With DFT-HSE06, we obtain for Mg₄ZnO₅ (R3̄m, No. 166) a magnetization M of 0.0 Bohr magnetons per atom.
With r²SCAN+rVV10, we obtain for AlGeAsO₆ (Pmn2₁, No. 31) a magnetization M of 0.0 Bohr magnetons per atom.
With DFT-r2SCAN, we obtain for Ta₃Al₃C (Fd3̄m, No. 227) a magnetization M of 0.0 Bohr magnetons per atom.
Calculations on Cs₂Li₂SeS (P2₁/m, No. 11) with DFT-HSE06 yield a magnetization M of 0.0 Bohr magnetons per atom.
With DFT-r2SCAN, we obtain for Li2YCuP2 (P3m1) a magnetization M of 0.0 Bohr magnetons per atom.
Calculations on Ta2WO3 (P4/mmm) with DFT-r2SCAN yield a magnetization M of 0.0 Bohr magnetons per atom.
Calculations on sulvanite-type copper tantalum sulfide (P4̄3m, No. 215) with HSEsol yield a magnetization M of 0.0 Bohr magnetons per atom.
Calculations on GaPO₄ (gallium(III) phosphate) (Pna2₁, No. 33) with DFT-HSE06 yield a magnetization M of 0.0 Bohr magnetons per atom.
Calculations on BaRhSi (P4/nmm, No. 129) with DFT-r2SCAN (remark: the magnetic order is undecided) yield a magnetization M of 0.1 Bohr magnetons per atom.
With r²SCAN+rVV10, we obtain for CsLiSn₂ (P1̄, No. 2) a magnetization M of 0.0 Bohr magnetons per atom.
With DFT-r2SCAN, we obtain for CsTb3Ni2Cu6Si6As2 (P-4m2) (remark: 4f moments left out) a magnetization M of 0.0 Bohr magnetons per atom.
Calculations on BaGe₄O₉ (barium tetragermanate) (P6̄c2, No. 188) with DFT-r2SCAN yield a magnetization M of 0.0 Bohr magnetons per atom.
Calculations on TiNb₁₅Co₁₆Ge₁₂Si₄ (R3m, No. 160) with DFT-r2SCAN yield a magnetization M of 0.0 Bohr magnetons per atom.
Calculations on Ru₁₁HIO₄₇ (P1, No. 1) with optB86b-vdW yield a magnetization M of 0.0 Bohr magnetons per atom.
Calculations on Al₈As₆S₃ (Cmc2₁, No. 36) with r²SCAN+rVV10 yield a magnetization M of 0.0 Bohr magnetons per atom.
Calculations on SnSi9 (Imm2) with DFT-r2SCAN yield a magnetization M of 0.0 Bohr magnetons per atom.
Calculations on BiFe(BO3)2 (R-3) with DFT-HSE06 yield a magnetization M of 0.0 Bohr magnetons per atom.
Calculations on Co9Ge4B2 (I-42m) with DFT-r2SCAN yield a magnetization M of 0.5 Bohr magnetons per atom.
With DFT-r2SCAN, we obtain for FeAl (iron monoaluminide) (P2₁/m, No. 11) a magnetization M of 0.0 Bohr magnetons per atom.
With r²SCAN+rVV10, we obtain for SrCaSb (I4/mmm) a magnetization M of 0.0 Bohr magnetons per atom.
Calculations on PbZn₂(PO₄)₂ (P2₁/c, No. 14) with DFT-r2SCAN yield a magnetization M of 0.0 Bohr magnetons per atom.
With r²SCAN+rVV10, we obtain for NaGeSiN₃ (Cc, No. 9) a magnetization M of 0.0 Bohr magnetons per atom.
With r²SCAN+rVV10, we obtain for HgAsP (R3m, No. 160) a magnetization M of 0.0 Bohr magnetons per atom.
With DFT-r2SCAN, we obtain for VFe₃Co₄ (Im3̄m, No. 229) a magnetization M of 2.0 Bohr magnetons per atom.